- vacancy on the Si site near the interface of the HfO<sub>2</sub>/SiO<sub>2</sub> layers on Si(001), SiO<sub>2</sub>/Si(001) interface 1 at the upper face of the Si, 4.4 Å deep in Si, site with Si coordination number 4: DFT-r2SCAN (remark: one site in one model; a nearby site is lower; a lower state of another sort isn't counted; the defect moves or rebonds away from this site; the same calculation in HSE06 missed its lab check) ε(-1/-2) − E<sub>VBM</sub>, Si 0.73 eV